Calculated properties

Calculations on a Zn atom (bonded to 4 O; to 5 O without the defect; 3.90 Å from the defect) at an O vacancy holding two H (charge +2; as one H on metal and a hydroxyl; the missing O was bonded to 2 Ga and 1 Zn; nearest metals Ga at 1.9 Å, Ga at 1.9 Å, Zn at 2.6 Å, In at 3.6 Å and Ga at 3.8 Å) in a-InGaZnO₄ at a low density of 5.24 g/cm³ with DFT (r2SCAN) (remark: not checked against measurements; a learned potential made the glass; without the cell's charged background, about 0.2 eV higher per unit of positive charge; with the core hole its sign may differ) yield an initial-state ΔBE(Zn 1s) vs. the Zn mean in the defect-free film of -0.05 eV and an initial-state ΔBE(Zn 1s) vs. the same atom without the defect of 0.15 eV.
With optB88-vdW//r2SCAN+rVV10, we obtain for the reaction [C4H7O2]* + Ru(tmm)(CO)3 → [C4H7O2]Ru(tmm)(CO)2* + CO (Ru(tmm)(CO)3 = tricarbonyl(trimethylenemethane)ruthenium) at a full inhibitor layer of butanoic acid (bound by nPrCOOH + OH* → C4H7O2* + H2O; 0.7 per nm²) on methylated amorphous SiO₂ as a model for SiOCH, with 2.8 Si–CH₃ nm⁻² and 1.4 OH nm⁻² (1.45 nm² surface unit cell) (remark: not checked against measurements; an unconfirmed saddle; one patch of a glass that a learned potential made; the slab may have a lower form) a transition-state level, with the zero of energy at the separated reactants of 1.17 eV and a ΔE‡ (from the adsorbed state) of 1.90 eV.
With r2SCAN+rVV10, we obtain for Co in place of Zn at the 180° domain wall on (21-30) in wurtzite ZnO (an IDB* with a kink every 2½ cells, whose step moves those kinks, charge 0, one defect per 89 Å² of wall) (remark: not checked against measurements) a defect-to-DW binding energy (positive means attraction) of 0.010 eV and an energy difference between the two domains (absolute value) of 0.000 eV.
Calculations on the reaction CHNC* → CH* + CN* on Co/Si-terminated CoSi(100) with r2SCAN+rVV10//rev-vdW-DF2 (remark: the same calculation in rev-vdW-DF2 missed its lab check; the slab's lower magnetic state isn't used) yield an activation energy from the adsorbed reactant of 1.00 eV.
With ωB97M-V//ωB97X-D3(BJ), we obtain for dissociative electron attachment to gas-phase HfCl(NH₂) producing HfCl⁻ and NH₂ (remark: not checked against measurements; the spin-orbit correction may lower a closed shell slightly too much) a 0 K thermochemical limit for the reaction of 4.22 eV.
With r2SCAN-D4/SMD//B3LYP-D4, we obtain for the aqueous cleavage of the Zn-O bond of Zn(OH)(H2O)2-OSn(OH)3 (a cluster model of an oxide of In, Ga, Zn or Sn, such as IGZO or ITO) by HCl (3 further explicit waters, etchant at 1 mol/L, its parts already together, a path on which the metal first binds the new group) (remark: this method missed its lab check; the change with temperature is unreliable; the metal has fewer neighbors than in many solids, so may react far more easily than its film; the metal may hold too few waters; ωB97M-V's barriers on metals are below measured ones; forms with a further bridge, which can be much lower, were left out) a log10 of the reaction rate per bond in 1/s from the Eyring equation at 80 °C with the preassociated etchant complex at 1 M of 9.5.
Calculations on cleavage along the (111) plane of RuAl (ruthenium monoaluminide) (space group Pm3̄m, #221) (stepped fracture surface, lateral cell size 4.22 Å by 7.30 Å) with RPBE on rescaled r2SCAN geometries (remark: not checked against measurements) yield an ideal work of separation to form two relaxed surfaces in the most favorable configuration found with r2SCAN of 4.95 J m⁻².
Calculations on ZrI₄ adsorbed on the hydroxylated α-Al₂O₃ (0001) surface (15.3 bridging OH nm⁻²) (adsorbed without dissociation, 0.73/nm²) with r2SCAN+rVV10 yield a shortest Zr(adsorbate)-O(surface) bond length of 2.24 angstrom, a shortest O-H···I hydrogen bond length, from surface H to acceptor I of 2.43 angstrom and a largest Δr(I–Zr) upon adsorption of 0.281 angstrom.
Calculations on the reaction Si-H* + Ru(PhEt)(Et-chd) → Si-Ru(Et-chd)(PhEt·H)* (Ru(PhEt)(Et-chd) = (1-ethyl-1,4-cyclohexadiene)(ethylbenzene)ruthenium) on dimerized Si(100)-(2×1) surface saturated with one H atom per dimer atom (1.18 nm² surface unit cell) with rev-vdW-DF2//r2SCAN+rVV10 (remark: r2SCAN+rVV10 missed its lab check on barriers; a higher saddle may lie on the way; a lower path may exist; crowded by its periodic images) yield a ΔE‡ (from the adsorbed state) of 1.09 eV and a transition-state level, with the zero of energy at the separated reactants of 0.47 eV.
With LAK on r2SCAN geometries, we obtain for an O atom (bonded to 3 Ga; 3.49 Å from the defect) at interstitial H (charge -1; as a hydroxyl; nearest metals Ga at 2.5 Å, In at 2.6 Å, Ga at 2.7 Å, Ga at 3.0 Å and Ga at 3.1 Å) in amorphous In-Ga oxide (In:Ga = 1:5) (remark: such values missed their lab check; a learned potential made the glass; metals trap two of the electrons, and in HSE06 such forms are almost never as stable as charge +1) a NQCC C_Q for ¹⁷O of -4.81 MHz.
With DFT (PBEsol), we obtain for Mn migration by the vacancy mechanism in Mo (space group Im-3m) (path: the lowest for long-range travel, on Mo's site, paired with a vacancy of Mo) (remark: a rival form or path lies close; a doubtful electronic state; this method missed its lab check) a migration energy at -1% strain under uniaxial stress along [100], most favorable orientation of 1.121 eV and a migration energy at +1% strain under uniaxial stress along [100], most favorable orientation of 1.136 eV.
Calculations on the reaction Ru(dmbd)(CO)3 → Ru(CO)3* + dmbd* (Ru(dmbd)(CO)3 = tricarbonyl(2,3-dimethylbutadiene)ruthenium) at a full inhibitor layer of acetylacetone (enol) (bound by Hacac → C5H7O2* + ½ H2; 3.4 per nm²) on bare TiN(100) (1.78 nm² cell, gas at 10 Pa) with transition-state theory on optB88-vdW//r2SCAN+rVV10 (remark: not checked against measurements; from a constrained structure, not a true saddle; its electronic state is in doubt; with estimated vibrations) yield a base-10 logarithm of the unimolecular rate constant from the adsorbed state in s⁻¹ at 250 °C of -50.4.
Calculations on a surface Ru atom (bonded to H and 9 Ru, and to Si of the adsorbate; 1.1 Å below the adsorbate-free surface's top heavy atom) beside reacted SiHCl3 (split into Cl2Si (on O and Ru), H (on Ru) and Cl (on Ru)) on Ru(0001) with a quarter monolayer of atomic oxygen adsorbed at hcp hollows in a (2×2) arrangement (θ = 0.99 nm⁻²) with r2SCAN on r2SCAN+rVV10 geometries (remark: other products may be lower) yield a ground-state Bader charge of Ru of -0.22 e and a Q_Bader of Ru (final state, incl. core-hole charge) of -0.51 e.
With r2SCAN+rVV10, we obtain for the reaction Ru(tmm)(CO)3 → Ru(tmm)(CO)2* + CO (Ru(tmm)(CO)3 = tricarbonyl(trimethylenemethane)ruthenium) at a full inhibitor layer of dichlorodimethylsilane (bound by SiMe2Cl2 + H* → SiC2H6Cl* + HCl; 2.6 per nm²), less one molecule per cell, on a-Si₃N₄ with 4.3 NH₂/nm² and 4.3 NH/nm² (1.16 nm² surface unit cell) (remark: an unconfirmed saddle; one patch of a glass that a learned potential made; the slab has a lower form) a QTAIM charge of the reacting N atom at the transition state of -1.53 e, a QTAIM charge of the reacting Ru atom at the transition state of 0.86 e and a QTAIM charge of the reacting C atom at the transition state of 1.14 e.
With HSE06-D3(BJ)//r2SCAN+rVV10, we obtain for the reaction SiH3* → SiH* + H2(g) (elimination from an adsorbed fragment; the group's H leaves with one of its own H atoms) at the two atoms of one dimer (Ge-SiH3 and Ge-H) on otherwise H-terminated Ge(001)-(2×1) (surface cell area 2.56 nm²) (remark: not checked against measurements) an E_act of 2.18 eV and a barrier for the back reaction of the adsorbed products of 0.23 eV.
Calculations on solid Al(thf)Cl3 (molecular crystal, space group P21, hypothetical packing copied from the Ga analogue) with r2SCAN+rVV10//rev-vdW-DF2 (remark: the same calculation in rev-vdW-DF2 missed its lab check on differences between like compounds; melting and decomposition are ignored) yield a log10 of the vapor pressure in Pa at 25 °C of -2.2, a log10 of the vapor pressure in Pa at 75 °C of 0.3, a log10 of the vapor pressure in Pa at 125 °C of 2.2, a log10 of the vapor pressure in Pa at 175 °C of 3.7 and a sublimation point at 1 Torr of 395 K.
Calculations on Ca-substituted polar orthorhombic HfO₂ with Ca on 3.12% of cation sites and 1.56% of the O sites vacant to compensate it (ε_biax = -2%, (001) film, one Hf₃₁CaO₆₃ SQS, monodomain, axes: 1 long, 3 along P (P = 0 in fluorite)) with DFT (r2SCAN) (remark: not checked against measurements) yield a piezoelectric stress coefficient e33 of -0.58 C/m2, a piezoelectric stress coefficient e31 of -0.81 C/m2, a piezoelectric stress coefficient e32 of -1.44 C/m2, a piezoelectric stress coefficient e15 of -0.04 C/m2 and a piezoelectric stress coefficient e24 of 0.71 C/m2.
Calculations on the reaction Zr(hfac)* + F* + Hhfac(g) → Zr(hfac)2* + HF(g) at the added Zr atom (originally bonded to 6 F) on β-ZrF₄(100) plus one ZrF₄ formula unit (surface unit cell of 1.54 nm²) with rev-vdW-DF2//r2SCAN+rVV10 (remark: not checked against measurements) yield an energy of reaction for ligand uptake of -0.21 eV.
With transition-state theory on optB88-vdW//r2SCAN+rVV10, we obtain for the reaction SiMe3(NMe2) → SiMe3* + NMe2* (with further changes of bonds; SiMe3(NMe2) = (dimethylamino)trimethylsilane) on amorphous HfO₂ surface with an OH density of 6.7 nm⁻² (cell footprint 1.19 nm², gas pressure set to 10 Pa) (remark: r2SCAN+rVV10 missed its lab check on sticking probabilities; one patch of a glass that a learned potential made; with estimated vibrations) a base-10 logarithm of the unimolecular rate constant from the adsorbed state in s⁻¹ at 250 °C of -2.6.
With RPBE on rescaled r2SCAN geometries, we obtain for the C-H pair (interstitial C and interstitial H) in Cu (space group Fm-3m) (108-site supercell) (remark: not checked against measurements) an E_bind for the most energetically favourable geometry found (positive if bound) of 0.010 eV.
With LAK with a full core hole on r2SCAN geometries, we obtain for an O atom (neighbours In at 2.02 Å (which has 4 O), In at 2.06 Å (5 O), In at 2.16 Å (6 O)) in amorphous In-Ga oxide (In:Ga = 1:1) (defect-free, quenched sample 1, 1 eV broadening, energy scale calibrated to ZnO's measured peak) (remark: such values missed their lab check; a learned potential made the glass) an O K-edge XANES onset energy at σ = 0.25 Mb of 531.25 eV, a centre of gravity of the oxygen K-edge X-ray absorption spectrum over 528–548 eV of 538.01 eV, a X-ray absorption peak energy E_p (O K edge, 1st of 3 peaks) of 533.7 eV, an O K-edge XAS peak position (peak 2 of 3) of 536.1 eV and an E_peak (O K-edge absorption, peak 3 of 3) of 541.1 eV.
Calculations on Al randomly substituted for Ta in TaN (tantalum(III) nitride) (space group P6̄m2, #187) (defect-to-lattice-site ratio 2.9:100, corresponding to 6% of the tantalum positions) with DFT (PBEsol) yield a DOS at E_F of 0.24 states/(eV atom).
Calculations on a surface Zr atom (bonded to 6 O, and to Cl of the adsorbate; 1.7 Å below the adsorbate-free surface's top heavy atom) beside reacted HCl (split into Cl (on Zr) and H (on O)) on hydroxylated monoclinic ZrO₂(1̄11) surface (4.5 bridging OH/nm²) (θ = 0.75 nm⁻²) with r2SCAN ΔSCF on r2SCAN+rVV10 geometries (remark: its lab check passed, but had no case like this; other products may be lower; less sure for a transition metal in a compound) yield a zirconium 3d5/2 core-electron binding energy shift (ΔCEBE) from the same level in the substrate of 0.12 eV, a Zr 3d5/2 core-level shift excluding final-state screening, relative to the same line of the substrate of 0.09 eV and a screening component of the substrate-referenced zirconium 3d5/2 binding-energy shift of 0.03 eV.
Calculations on outward migration of nitrogen at W(110) (1.8 N nm⁻², initial state: lowest-energy site 2.15–4.3 Å deep, final state: lowest-energy site ≤ 2.15 Å deep) with RPBE + harmonic transition-state theory on rescaled rev-vdW-DF2 geometries and vibrations yield a lg(k/s⁻¹) at 200 °C of 2.1, a lg(k/s⁻¹) at 300 °C of 4.0 and a lg(k/s⁻¹) at 400 °C of 5.3.